formula  case  theory  remark  transition-state energy, ETS, with the bare neutral site and HF in the gas phase as the energy zero [eV]
regular Si-Ge bond near the interface of SiO2 on Ge(001)  0.2 Å into the amorphous SiO2 from interface 2, total charge 0, reaction: Si-Ge + HF → Si-F + H-Ge  HISS  one path at one site in one model; an end point may not be fully relaxed; more than one step, with one saddle converged; not checked against measurements  1.52
O vacancy near the interface of SiO₂ deposited on the polar faces of GaN  1.1 Å into the amorphous SiO2 from interface 2, the N face, (000-1), of GaN against SiO2, total charge 0, reaction: Si-Si + HF → Si-F + H-Si  RPBE  one path at one site in one model; more than one step, with one saddle converged; not checked against measurements  1.94